According to HISS, the Si–Mg complex (Si$_{N}$–Mg$_{Si}$) in β-Si$_3$N$_4$ (N site type: 3 × Si at mean 1.74 Å, spin polarization 0 μB at q = +3 and 1 μB at q = +2) (remark: it has rearranged away from the named sites) has a mass-weighted displacement ΔQ between the charge states (+3/+2) of 5.61 amu^½ Å and a largest displacement of an atom between the charge states (+3/+2) of 1.05 Å.
According to optB88-vdW//rev-vdW-DF2, the reaction Al(N(CH3)2)3* → Al(N(CH3)2)2* + N(CH3)2* on Al-terminated θ-CuAl2(001) precovered with 2.2 acac per nm² (1.83 nm² cell, acac: acetylacetonate) (remark: the same calculation in rev-vdW-DF2 missed its lab check on clean surfaces' barriers; the layer has a lower arrangement that the search missed; the surface itself rearranges; the layer rearranges into a higher form than its reference, and a lower one may exist) has an energy of the transition state relative to the gas-phase reactant of -0.06 eV and an energy of the transition state less that on the clean surface, both relative to the gas of 1.89 eV.
At the rev-vdW-DF2//r²SCAN+rVV10 level, the reaction Zr* + 4 F* + 3 CH3COOH(g) → Zr vacancy + ZrF(CH3COO)3(g) + 3 HF(g) at a top Zr atom (originally bonded to 6 F; already out on the surface, 6.4 Å from its lattice site) on F-covered monoclinic ZrO$_2$($\bar{1}$11), 18.0 F atoms/nm² (after surface restructuring, in a cell of 1.33 nm²) (remark: r2SCAN+rVV10 missed its lab check on which materials etch; the surface has many rebuilt forms, and lower ones may exist; the surface is metastable, as it has a lower form) shows an overall reaction energy per atom removed of 2.44 eV.
At the DD-PBE0 on r²SCAN geometries level, an Sr atom inserted into amorphous Si$_2$N$_2$O (charge 0 e, most stable site in each amorphous cell, cell-averaged) (remark: not checked against measurements; a learned potential made the glass; the guest binds to a flaw of the glass in some cells; the glass settled further in some cells) shows a solution energy (against a free Sr atom) of -3.30 eV.
At the LAK on r²SCAN geometries level, an O atom (bonded to 2 In and 1 Zn; 3.35 Å from the defect) at interstitial H (charge -1; as a hydroxyl; nearest metals In at 2.4 Å, In at 2.5 Å, Zn at 2.6 Å, In at 2.7 Å and In at 2.8 Å) in amorphous In-Zn-O with In:Zn = 2:1 (remark: such values missed their lab check; a learned potential made the glass; it may ionize in a larger cell; metals trap two of the electrons, and in HSE06 such forms are almost never as stable as charge +1; includes a lasting rearrangement of the glass; the sign means little, as η is near 1) shows a quadrupole coupling C_Q of ¹⁷O of -4.00 MHz.
At the r²SCAN ΔSCF on r²SCAN+rVV10 geometries level, a surface Si atom (bonded to 3 Ge, and to N of the adsorbate; level with the adsorbate-free surface's top heavy atom) beside reacted NH (turned into NH2 (with H from the slab, on Si)) on H-terminated Si$_{0.5}$Ge$_{0.5}$(100)-(2×1) (one H per dimer atom) (0.82 nm⁻² coverage) (remark: one random arrangement of the alloy; other products may be lower) shows a core-level Si 2p3/2 binding energy (from the vacuum level of the adsorbate-free surface, calibrated to one measured line) of 104.57 eV, a core-level Si 2p3/2 binding-energy shift (relative to the substrate's own line) of 0.62 eV, an initial-state part of the Si 2p3/2 shift (relative to the substrate's own line) of 0.32 eV and a final-state (screening) part of the Si 2p3/2 shift (relative to the substrate's own line) of 0.30 eV.
At the rev-vdW-DF2 level, the surface reaction SiH$_3$N(CH$_3$)$_2$(ads) → SiH$_2$N(CH$_3$)$_2$(ads) + H(ads) on Co/Si-terminated CoSi(100) with 13.7 Si adatoms per nm² (A = 1.17 nm²) (remark: this method missed its lab check on clean surfaces' barriers; it binds differently on the clean surface) shows an energy of the transition state less that on the clean surface, both relative to the gas of 1.79 eV.
According to rev-vdW-DF2, CH$_3$O on Ru(10$\bar{1}$5) precovered with 1.8 ethylbenzene molecules per nm² (1.69 nm² cell, PhEt: ethylbenzene) (remark: this method missed its lab check on clean surfaces) has a formation energy (against CH4(g), H2O(g) and H2(g)) of 0.09 eV.
At the harmonic transition-state theory on RPBE//rev-vdW-DF2 level, iodine transfer from SiI$_3$N(CH$_3$)$_2$* to the Sc/Si-terminated ScSi(010) surface (c < a < b axis convention) to give SiI$_2$N(CH$_3$)$_2$* and I* (remark: it probably has a faster way to split; no saddle, as the path falls straight to the products; a reactant or product has no intact minimum) shows a log10 of the backward rate constant in s⁻¹ (300 °C, per site at unit coverages) of -15.6.
At the rev-vdW-DF2 level, atomic Si adsorbed on stepped Mo(321) (silicon in the energetically favored site, area density 1.8 nm⁻²) shows a vibrational frequency of Si in the fixed host (lowest of three modes) of 154 cm⁻¹, a vibrational frequency of Si in the fixed host (middle of three modes) of 246 cm⁻¹ and a vibrational frequency of Si in the fixed host (highest of three modes) of 288 cm⁻¹.
According to DFT-HSE06, the P–Mg complex (P$_{C}$–Mg$_{Si}$) in 4H-SiC (4H polytype, charge 0, spin 1/2, on the quasi-cubic site of C and the quasi-cubic site of Si, about Cs symmetry, nucleus: C with 3 Si at 1.81 to 1.82 Å and 1 Mg at 2.03 Å, 3.56 Å from the atom with the most spin, mean of 2 alike) has an isotropic ¹³C hyperfine coupling a of 2.41 MHz, an axial ¹³C hyperfine coupling b (A∥ = a + 2b) of 3.24 MHz, a net spin on the atom (in its Voronoi cell) of 0.029 electrons, a net s spin on the atom (in its PAW sphere) of 0.001 electrons and a net p spin on the atom (in its PAW sphere) of 0.017 electrons.
At the HSE06 on r²SCAN+rVV10 geometries level, perovskite-type BaZrO$_3$ co-doped on the Zr sublattice with 1 Ga and 1 Nb per 8 formula units (lowest in energy of the arrangements tried, relaxed to σ$_{ij}$ = 0, C2/m space group) (remark: not checked against measurements; its symmetry isn't settled) shows a computed band gap of 4.06 eV.
At the DFT-HSE06 level, the vacancy–C complex (Vac$_{Al}$–C$_{Al}$) in alpha-Al$_2$O$_3$ (charge +2, spin 2, about C1 symmetry, nucleus: O with 3 Al at 1.87 to 1.94 Å, 9.35 Å from the atom with the most spin, mean of 2 alike) (remark: the ground state is unsure) shows a principal ¹⁷O hyperfine value (smallest in size) of 18.0 MHz, a principal ¹⁷O hyperfine value (middle in size) of 18.2 MHz, a principal ¹⁷O hyperfine value (largest in size) of -72.4 MHz and a core-polarization part of the isotropic ¹⁷O hyperfine coupling of 25.3 MHz.
According to rev-vdW-DF2, the Mo_W defect in freestanding single-layer 2H-WSe$_2$ at −2% biaxial strain (remark: not checked against measurements) has a formation energy when neutral (from bcc Mo and bcc W) of -0.38 eV.
At the r²SCAN+rVV10 on rescaled r²SCAN geometries level, the V_Al–N complex in Ti$_2$AlC (P6$_3$/mmc) (N coordinated by 2 Al and 2 Ti, vacancy formation energy included, N referenced to N$_2$ gas and removed Al to elemental Al) (remark: not checked against measurements) shows a solution energy (without zero-point energy) of 1.44 eV and a solution energy (with zero-point energy from r2SCAN) of 1.44 eV.
At the PBEsol on r²SCAN+rVV10 geometries level, a shorted capacitor of polar (Pca21) Hf0.5Zr0.5O2 (001) between N-ended TiN(111) electrodes (8 cation planes thick, ordered alloy, rock-salt TiN strained to fit the film, abrupt single-domain model, polarization counted from cubic fluorite, with 1/2 O removed for each outermost cation at its top interface, polarized away from the top interface) (remark: not checked against measurements; an electrode reconstructed in the reference capacitor) shows a shift of the top interface's electron barrier from the stoichiometric interface's of -0.25 eV.
At the DFT-r2SCAN level, an O atom (bonded to 1 In and 2 Ga; 2.93 Å from the defect) at an O vacancy holding one H (charge +1; as H on metal; the missing O was bonded to 2 In and 2 Ga; nearest metals In at 1.9 Å, Ga at 2.0 Å, In at 2.1 Å, Ga at 2.9 Å and Ga at 3.6 Å) in amorphous In-Ga oxide (In:Ga = 2:1) (remark: not checked against measurements; a learned potential made the glass; includes a lasting rearrangement of the glass; without the cell's charged background, about 0.2 eV higher per unit of positive charge; with the core hole its sign may differ) shows an initial-state O 1s binding-energy shift (relative to its element's mean in the defect-free film) of 0.06 eV and an initial-state O 1s binding-energy shift (relative to the same atom without the defect) of -0.01 eV.
According to PBEsol on HSE06 geometries, the Ti–Hf complex (Ti$_{Al}$–Hf$_{Al}$) in 2H-AlN (charge -1, spin 3/2, about C1 symmetry, nucleus: Al with 4 N at 1.82 to 1.91 Å, 3.18 Å from the atom with the most spin) (remark: the ground state is unsure; the isotropic part lacks core polarization) has an isotropic ²⁷Al hyperfine coupling a of 13.4 MHz and an axial ²⁷Al hyperfine coupling b (A∥ = a + 2b) of 0.66 MHz.
According to PBEsol on HSE06 geometries, Ta on Hf's site next to Zr on Hf's site in monoclinic HfO2 (P21/c) (charge 0, spin 1/2, about C1 symmetry, nucleus: Hf with 7 O at 2.04 to 2.25 Å, 3.42 Å from the atom with the most spin) has a net spin on the atom (in its Voronoi cell) of 0.013 electrons.
According to ωB97M-V/SMD//B3LYP-D4, the aqueous cleavage of the Ge-O bond of Ge(GeH3)(OH)2-OGeH3 (a cluster model of germanium's native oxide) by water (neat H₂O, associative path, 3 added explicit H₂O) (remark: this method missed its lab check) has a Gibbs energy barrier at 25 °C (largest rise from the reactants or any minimum reached first) of 90.8 kJ/mol and a log10 of the Eyring rate per bond in s⁻¹ (25 °C, in pure water) of -3.1.
At the HSE06 on r²SCAN geometries level, an O atom (bonded to 2 Ga; 2.62 Å from the defect) at an O vacancy holding two H (charge 0; as two H on metals; the missing O was bonded to 3 Ga; nearest metals Ga at 1.9 Å, Ga at 2.3 Å, Ga at 2.4 Å, Ga at 2.9 Å and Ga at 3.0 Å) in amorphous In-Ga oxide (In:Ga = 1:2) (remark: such values missed their lab check; a learned potential made the glass) shows a quadrupole coupling C_Q of ¹⁷O of -7.70 MHz.
According to PBEsol (partly with r²SCAN force constants) + T-matrix and Boltzmann transport, Si incorporated on the O sublattice in beta-Ga$_2$O$_3$ (C2/m) (threefold-coordinated O site bonded to two tetrahedral Ga, charge state 0, Si displaced off the lattice site, 1×10^20 defects per cm³, lattice axes ordered b < c < a) (remark: the same calculation in r2SCAN missed its lab check) has a lattice thermal conductivity at 300 K (along a) of 10.2 W/(m K), a lattice thermal conductivity at 300 K (along b) of 15.9 W/(m K) and a lattice thermal conductivity at 300 K (perpendicular to a and b) of 13.3 W/(m K).
At the HSE06 on r²SCAN geometries level, 3C-SiC (F-43m) with Mn on 3.12% of the Si sites (1.5×10²¹ cm⁻³) (periodic array of neutral dopants, at the undoped r2SCAN lattice, no spin-orbit coupling) (remark: not checked against measurements) shows a mean energy of the lowest minority-spin Mn d level in the conduction band (above the valence band edge) of 3.23 eV, a bottom of the lowest minority-spin Mn d level in the conduction band (above the valence band edge) of 3.23 eV, a top of the lowest minority-spin Mn d level in the conduction band (above the valence band edge) of 3.23 eV, a filling of the lowest minority-spin Mn d level in the conduction band of 0.0 % and a share on Mn of the lowest minority-spin Mn d level in the conduction band of 28 %.
At the DFT-PBEsol level, the band of the Mo-Ge stretch of Ge bonded to three Ge and Mo (mixed with the motion of the slab's own bonds; one mode per cell) at the reacting site after the step MoO2Cl* → MoO2* + Cl* (earlier: MoO2Cl2 dissociates at its bond to Cl) on bare p(2x2) Ge(100) slab with buckled Ge–Ge dimers (simulation cell of 1.3 nm²) (remark: not checked against measurements; the product may have lower forms) shows an infrared intensity (per cell, field normal to the surface) of 0.0 km/mol.